Simulation summary

Calculations on phenylphosphonic acid adsorbed on amorphous HfO2 with 6.7×10¹⁴ OH/cm² (1.19 nm² cell, gas at 10 Pa) with transition-state theory on ωB97M-V//r2SCAN+rVV10 (remark: not checked against measurements; one patch of a glass that a learned potential made) yield a log₁₀ of the equilibrium fractional surface coverage of the undissociated molecule at 250 °C, reactions excluded of 0.0.
Calculations on tetrakis(dimethylamido)hafnium adsorbed on a full inhibitor layer of hexamethyldisilazane (bound by SiMe3(NHSiMe3) → Si2C6H18N* + ½ H2; 1.9 per nm²) on clean (0001) surface of ruthenium (1.57 nm² cell, gas at 10 Pa) with transition-state theory on r2SCAN+rVV10 (remark: not checked against measurements; with estimated vibrations) yield a log₁₀ of the equilibrium fractional surface coverage of the undissociated molecule at 250 °C, reactions excluded of -9.3.
Calculations on tricarbonyl(trimethylenemethane)ruthenium adsorbed on a full inhibitor layer of CF3COOH (bound by CF3COOH + NH2* → C2O2F3* + NH3; 3.4 per nm²), less one molecule per cell, on a-Si3N4 with an areal density of 4.3 per nm² for NH2 and 4.3 per nm² for NH (1.16 nm² cell, gas at 10 Pa) with transition-state theory on rev-vdW-DF2//r2SCAN+rVV10 (remark: not checked against measurements; one patch of a glass that a learned potential made; the slab has a lower form; with estimated vibrations) yield a log₁₀ of the equilibrium fractional surface coverage of the undissociated molecule at 250 °C, reactions excluded of -8.7.
With transition-state theory on optB88-vdW//r2SCAN+rVV10, we obtain for butyltrihydroxysilane adsorbed on amorphous Al2O3 with 7.2×10¹⁴ OH/cm² (1.11 nm² cell, gas at 10 Pa) (remark: not checked against measurements; one patch of a glass that a learned potential made; the slab has a lower form) a log₁₀ of the equilibrium fractional surface coverage of the undissociated molecule at 250 °C, reactions excluded of 0.0.
With transition-state theory on rev-vdW-DF2//r2SCAN+rVV10, we obtain for AlCl3 adsorbed on a full inhibitor layer of butanethiol (bound by BuSH → C4H9* + S* + ½ H2; 2.7 per nm²), less one molecule per cell, on clean (110) surface of tungsten (1.48 nm² cell, gas at 10 Pa) (remark: not checked against measurements; with estimated vibrations) a log₁₀ of the equilibrium fractional surface coverage of the undissociated molecule at 250 °C, reactions excluded of 0.0.
With transition-state theory on HSE06-D3(BJ)//r2SCAN+rVV10, we obtain for tetrakis(dimethylamido)titanium adsorbed on methylated a-SiO2 slab modeling SiOCH, bearing 2.8 Si-CH3 groups and 1.4 OH groups per nm² (1.45 nm² cell, gas at 10 Pa) (remark: not checked against measurements; one patch of a glass that a learned potential made; the slab may have a lower form) a log₁₀ of the equilibrium fractional surface coverage of the undissociated molecule at 250 °C, reactions excluded of -6.4.
With transition-state theory on HSE06-D3(BJ)//r2SCAN+rVV10, we obtain for tetrakis(ethylmethylamido)hafnium adsorbed on hydroxylated m-ZrO2(-111) with 4.5 bridging OH/nm² (1.33 nm² cell, gas at 10 Pa) (remark: not checked against measurements; includes a rearrangement of the surface) a log₁₀ of the equilibrium fractional surface coverage of the undissociated molecule at 250 °C, reactions excluded of 0.0.
Calculations on MoOF4 adsorbed on a full inhibitor layer of bis(dimethylamino)dimethylsilane (bound by SiMe2(NMe2)2 → SiC6H17N2* + ½ H2; 2.0 per nm²) on bare Mo(110) (1.54 nm² cell, gas at 10 Pa) with transition-state theory on rev-vdW-DF2//r2SCAN+rVV10 (remark: not checked against measurements; its electronic state is in doubt; the inhibitors move aside, over an unknown barrier; with estimated vibrations) yield a log₁₀ of the equilibrium fractional surface coverage of the undissociated molecule at 400 °C, reactions excluded of 0.0.
With transition-state theory on r2SCAN+rVV10, we obtain for tetrakis(dimethylamido)titanium adsorbed on a full inhibitor layer of aniline (bound by aniline + OH* → C6H6N* + H2O; 2.7 per nm²), less one molecule per cell, on amorphous TiO2 with 4.1×10¹⁴ OH/cm² (1.46 nm² cell, gas at 10 Pa) (remark: not checked against measurements; one patch of a glass that a learned potential made; with estimated vibrations) a log₁₀ of the equilibrium fractional surface coverage of the undissociated molecule at 250 °C, reactions excluded of -2.5.
Calculations on (benzene)(1,3-cyclohexadiene)ruthenium adsorbed on a full inhibitor layer of butanethiol (bound by BuSH → C4H9S* + ½ H2; 5.6 per nm²), less one molecule per cell, on clean TiN(100) (1.78 nm² cell, gas at 10 Pa) with transition-state theory on rev-vdW-DF2//r2SCAN+rVV10 (remark: not checked against measurements; the reference layer relaxed to a lower form; with estimated vibrations) yield a log₁₀ of the equilibrium fractional surface coverage of the undissociated molecule at 250 °C, reactions excluded of -9.5.
With transition-state theory on r2SCAN+rVV10, we obtain for tetrakis(dimethylamido)hafnium adsorbed on a full inhibitor layer of thiophene (bound by thiophene → C4H3S* + ½ H2; 4.7 per nm²) on clean (111) surface of copper (1.48 nm² cell, gas at 10 Pa) (remark: not checked against measurements; with estimated vibrations) a log₁₀ of the equilibrium fractional surface coverage of the undissociated molecule at 250 °C, reactions excluded of -10.2.
With transition-state theory on optB88-vdW//r2SCAN+rVV10, we obtain for H2 adsorbed on a full inhibitor layer of aniline (bound by aniline + OH* → C6H6N* + H2O; 3.9 per nm²) on amorphous Ta2O5 with 4.7 OH per nm² (1.27 nm² cell, gas at 10 Pa) (remark: r2SCAN+rVV10 missed its lab check on layers' densities and losses; one patch of a glass that a learned potential made; the slab has a lower form) a log₁₀ of the equilibrium fractional surface coverage of the undissociated molecule at 250 °C, reactions excluded of -8.9.
With transition-state theory on ωB97M-V//r2SCAN+rVV10, we obtain for HfCl4 adsorbed on dimerized Si(100)-(2×1) slab bearing one OH per dimer along one side of the row and one H per dimer along the other (1.18 nm² cell, gas at 10 Pa) (remark: not checked against measurements) a log₁₀ of the equilibrium fractional surface coverage of the undissociated molecule at 250 °C, reactions excluded of -0.7.